First-principles data

amorphous Al2O3 film with Pt(111) top and bottom electrodes by DFT-PBEsol (remark: one small model of the interface) => excess Bader electrons on the electrode per unit interface area 1.02 per nm²
gas-phase dissociation SiF(NHMe) → SiF + NHMe by r2SCAN-D4//ωB97X-D3(BJ) (remark: not checked against measurements) => bond strength (BDE, 0 K) 4.21 eV
otherwise H-covered 3C-SiC(001)-2×1, band of the bend of SiH bonded to two C and Si (the lower in wavenumber of 2 such; one mode per cell) at the reacting site after the step C2H2(g) → C2H2* (at the two atoms of one dimer (bare Si and bare Si)), 1.5 nm² surface cell by DFT-PBEsol (remark: the product may have lower forms; less sure, as it couples to atoms that were held) => harm. freq. 621 cm^-1
β-silicon nitride, As_N defect, N(6h) site, q = +2, off-site As resembling a vacancy-interstitial pair, without phonon-electron scattering, defect concentration 1×10²⁰ cm⁻³, directionally averaged by HSE06 (partly with r2SCAN force constants) + T-matrix and Boltzmann transport (remark: the same calculation in r2SCAN missed its lab check on dopants that give free carriers; the defect's scattering is probably a little low; this method makes the pure crystal's conductivity far too high; a defect's relative effect may be much too large) => relative decrease in lattice thermal conductivity κL at 300 K 71 %
gaseous Sn(iPr)(NMe2)3, name: tris(dimethylamido)(isopropyl)tin by ωB97M-V without VV10//ωB97X-D3(BJ) (remark: not checked against measurements) => electronic contribution to the mean static polarizability 26.4 Å3
amorphous SiO2 with 4.1×10¹⁴ OH/cm², bis(cyclopentadienyl)ruthenium adsorbed, surface cell area 1.45 nm² by transition-state theory on optB88-vdW//r2SCAN+rVV10 (remark: not checked against measurements; one patch of a glass that a learned potential made; the slab has a lower form) => activation energy of non-dissociative desorption at 250 °C (Arrhenius) 1.03 eV, log10 of the rate coefficient for molecular desorption in s⁻¹ at 150 °C 4.3, log10 of the rate coefficient for molecular desorption in s⁻¹ at 250 °C 6.7, log10 of the rate coefficient for molecular desorption in s⁻¹ at 350 °C 8.3, log10 of the rate coefficient for molecular desorption in s⁻¹ at 450 °C 9.4
amorphous ternary oxide containing indium and zinc in a mole ratio of 1 to 2, In atom (bonded to 6 O at 2.14 to 2.27 Å) (the lower in coupling of 2 such), pristine, quenched model 2 by r2SCAN with semicore states (remark: such values missed their lab check, which had only other elements; a learned potential made the glass) => indium-115 quadrupolar coupling C_Q -160 MHz
elementary step cyclo[C(C(CH)(CH3))CHCHC(CH2)CHCH]* + O* -> cyclo[C(C(C)(CH3))CHCHC(CH2)CHCH]* + OH* on the Ru(10-11) surface by harmonic transition-state theory on r2SCAN+rVV10//rev-vdW-DF2 (remark: the same calculation in rev-vdW-DF2 missed its lab check on barriers) => log10 of the site-normalized forward rate constant in s⁻¹ at unit coverages, 200 °C -1.1, log10 of the site-normalized forward rate constant in s⁻¹ at unit coverages, 300 °C 1.4, log10 of the site-normalized forward rate constant in s⁻¹ at unit coverages, 400 °C 3.2, log10 of the reverse rate constant in s⁻¹ at 300 °C, per site at unit coverages 3.2
amorphous In-Ga oxide (In:Ga = 1:5), O atom (bonded to 1 In and 2 Ga; 2.58 Å from the defect) at an O vacancy holding one H (charge +1; as H on metal; the missing O was bonded to 1 In and 3 Ga; nearest metals Ga at 2.0 Å, In at 2.3 Å, Ga at 2.4 Å, Ga at 2.9 Å and In at 3.6 Å) by DFT (r2SCAN) (remark: such values missed their lab check; a learned potential made the glass) => ¹⁷O quadrupole coupling C_Q (eQV_zz/h) 3.46 MHz, quadrupolar asymmetry parameter ηQ 0.64
5-layer stack of BN in Ab Bc Ab Ba Ab stacking, stacking listed bottom to top, anions in uppercase by r2SCAN+rVV10 => interlayer spacing between layers 1 and 2 from the bottom (nearest atomic planes) 3.277 Å, interlayer spacing between layers 2 and 3 from the bottom (nearest atomic planes) 3.261 Å, interlayer spacing between layers 3 and 4 from the bottom (nearest atomic planes) 3.269 Å, interlayer spacing between layers 4 and 5 from the bottom (nearest atomic planes) 3.285 Å
diamond cubic silicon (Fd-3m), C_Si–V_Si complex, most stable geometry for each charge state by hybrid DFT (HSE06) (remark: the spin is unsure) => thermodynamic transition level ε(0/-1) relative to the valence band maximum at a hydrostatic volumetric strain of -1.5% 0.574 eV, thermodynamic transition level ε(0/-1) relative to the valence band maximum at a hydrostatic volumetric strain of +1.5% 0.629 eV, charge transition level ε(0/-1) relative to the VBM at -2% biaxial strain in the (001) plane, most favorable defect orientation 0.464 eV, charge transition level ε(0/-1) relative to the VBM at +2% biaxial strain in the (001) plane, most favorable defect orientation 0.476 eV, defect level E(0/-1) − Ev in the most stable orientation, uniaxially stressed along [110] to -1% strain 0.506 eV, defect level E(0/-1) − Ev in the most stable orientation, uniaxially stressed along [110] to +1% strain 0.564 eV
the reaction Ir(CH3C(O)CHC(CH2)O)(acac)2* → Ir(acac)2* + CH3C(O)CHC(CH2)O* on Al/Ir-terminated IrAl(110), acac: acetylacetonate by harmonic transition-state theory on rev-vdW-DF2 (remark: this method missed its lab check on barriers; the barrier may be far too high, as the path may not begin at the reactant's lowest pose; only an estimate, as no saddle converged) => log10 of the forward rate coefficient in s⁻¹ at 200 °C 10.7, log10 of the forward rate coefficient in s⁻¹ at 300 °C 11.8, log10 of the forward rate coefficient in s⁻¹ at 400 °C 12.5, log10 of the reverse rate constant in s⁻¹ at 300 °C, per site at unit coverages 1.7